Simulation summary

formula & case & functional & remark & result \\
\hline
oxygen interstitial in low-density a-InGaZnO$_4$ with a density of 5.24 g cm⁻³ & at a site where it rests at charge 0 as a peroxide ion, with O bonded to Ga at 1.87 Å, Zn at 2.11 Å, and O bonded to Ga at 1.91 Å, In at 2.54 Å & HISS & a learned potential made the glass; not checked against measurements, and a related check on crystals missed; a single hole may be bound too weakly; one site in one model; a lower form of another sort isn't counted & correlation energy U -1.01 eV \\
O$_2$ molecule at an interstitial site in amorphous InGaZnO with an In:Ga:Zn ratio of 1:3:2 & void-adjacent site where it sits as triplet O$_2$ in charge state 0, neither O bonded to a metal & DD-PBE0 & a learned potential made the glass; not checked against measurements, and a related check on crystals missed; one site in one model & correlation energy U -0.59 eV \\
self-trapped holes (a peroxide at charge +2) in amorphous In-Ga oxide (In:Ga = 1:1) & on atoms within a few Å of an O site at the top of the valence band, originally bonded to Ga at 1.91 Å, In at 2.04 Å, In at 2.13 Å & HSE06 (relaxed in HSE06) & a learned potential made the glass; not checked against measurements, and a related check on crystals missed; one site in one model & correlation energy U -0.24 eV \\
O interstitial in amorphous In-Ga-Zn-O (In:Ga:Zn = 1:1:2) & peroxide site, bond lengths at q = 0: O(1)–Ga 1.94 Å, O(1)–Zn 1.98 and 2.24 Å, O(2)–Zn 2.09 and 2.22 Å & DD-PBE0 & a learned potential made the glass; not checked against measurements, and a related check on crystals missed; a single hole may be bound too weakly; one site in one model & correlation energy U -0.94 eV \\
interstitial O in amorphous Ga-Zn oxide (Ga:Zn = 5:1) & at a site where it rests at charge 0 as a peroxide ion, with O bonded to Zn at 2.05 Å, Ga at 2.11 Å, Ga at 2.34 Å, and O bonded to Ga at 1.83 Å & r2SCAN & a learned potential made the glass; not checked against measurements, and a related check on crystals missed; a single hole may be bound too weakly; one site in one model & correlation energy U -0.11 eV \\
O vacancy near the interface of monoclinic HfO$_2$(001) on amorphous SiO$_2$ & 3.5 Å into monoclinic HfO$_2$ from interface 2, site bonded to 3 Hf & r2SCAN & one site in one model; the same calculation in HSE06 missed its lab check & effective electron correlation energy, U_eff, of the defect in charge state -1 0.09 eV \\
O interstitial in amorphous In-Ga-Zn-O (In:Ga:Zn = 1:3:6) & at a site where it rests at charge 0 as a peroxide ion, with O bonded to Ga at 1.94 Å, Ga at 1.97 Å, Zn at 2.35 Å, and O bonded to Zn at 2.06 Å, Zn at 2.32 Å, Zn at 2.49 Å & HSE06 & a learned potential made the glass; not checked against measurements, and a related check on crystals missed; a single hole may be bound too weakly; one site in one model; a lower form of another sort isn't counted & correlation energy U -0.89 eV \\
missing N atom near the SiO$_2$-on-Si$_3$N$_4$ interface & at a depth of 4.6 Å in amorphous Si$_3$N$_4$ from interface 1, 3-fold coordinated by Si & TASK & one site in one model; not converged with the cell's size; the same calculation in HSE06 missed its lab check & effective electron correlation energy, U_eff, of the defect in charge state +1 2.29 eV; effective electron correlation energy, U_eff, of the defect in charge state 0 1.08 eV; effective electron correlation energy, U_eff, of the defect in charge state -2 1.05 eV \\
Si(110) surface covered with SiO$_2$ & Si dangling bond (backed by three Si, a centre of the Pb family) near the interface, d$_{int}$ = 1.0 Å (in Si, from interface #1) & HISS & one site in one model; the same calculation in HSE06 failed its lab check & effective electron correlation energy, U_eff, of the defect in charge state 0 1.11 eV \\
interstitial O in amorphous In-Zn oxide (In:Zn = 5:1) & at a site where it rests at charge 0 as a peroxide ion, with O bonded to In at 2.12 Å, In at 2.19 Å, and O bonded to In at 2.18 Å, In at 2.42 Å & DD-PBE0 & a learned potential made the glass; not checked against measurements, and a related check on crystals missed; a single hole may be bound too weakly; one site in one model & correlation energy U -1.04 eV \\
C on Si's site near the interface of nitrided SiO2 on 4H-SiC(11-20) & 3.7 Å into the 4H-SiC from interface 2, at a site bonded to 4 C & HISS & one site in one model; the same calculation in HSE06 missed its lab check & effective electron correlation energy, U_eff, of the defect in charge state 0 3.41 eV; effective electron correlation energy, U_eff, of the defect in charge state -1 0.24 eV \\
interstitial O in amorphous In-Zn oxide (In:Zn = 1:1) & at a site where it rests at charge 0 as a peroxide ion, with O bonded to Zn at 1.96 Å, In at 2.13 Å, and O bonded to Zn at 1.92 Å, In at 2.35 Å & r2SCAN & a learned potential made the glass; not checked against measurements, and a related check on crystals missed; a single hole may be bound too weakly; one site in one model; a lower form of another sort isn't counted & correlation energy U -0.31 eV \\
peroxo species hosting self-trapped holes (charge state +2) in amorphous In-Ga-Zn-O (cation composition 3:1:2) & at most a few Å from an O site at E$_{VBM}$, starting coordination 3 × Zn (r = 1.93, 1.95, 2.12 Å) + 1 × In (r = 2.22 Å) & r2SCAN & a learned potential made the glass; not checked against measurements, and a related check on crystals missed; a single hole may be bound too weakly; one site in one model; the holes would rather be in the valence band & correlation energy U 0.24 eV \\
self-trapped holes (a peroxide at charge +2) in amorphous Ga2O3 & on atoms within a few Å of an O site at the top of the valence band, originally bonded to Ga at 1.84 Å, Ga at 1.92 Å, Ga at 2.11 Å & HSE06 & a learned potential made the glass; not checked against measurements, and a related check on crystals missed; a single hole may be bound too weakly; one site in one model; a lower form of another sort isn't counted & correlation energy U -0.97 eV \\
interstitial O in amorphous In-Ga-Zn oxide (In:Ga:Zn = 1:4:1) & at a site where it rests at charge 0 as a peroxide ion, with O bonded to Ga at 1.85 Å, and O bonded to Ga at 1.87 Å, Ga at 2.26 Å & HSE06 (relaxed in HSE06) & a learned potential made the glass; not checked against measurements, and a related check on crystals missed; one site in one model; includes a lasting rearrangement of the glass; a lower form of another sort isn't counted & correlation energy U -1.13 eV \\
peroxo species hosting self-trapped holes (charge state +2) in amorphous In-Ga-Zn-O (cation composition 3:1:1) & on atoms within a few Å of an O site at the VBM, initially bonded to Ga (1.83 Å), Zn (2.03 Å) and In (2.10 Å) & HISS & a learned potential made the glass; not checked against measurements, and a related check on crystals missed; a single hole may be bound too weakly; one site in one model & correlation energy U -0.34 eV \\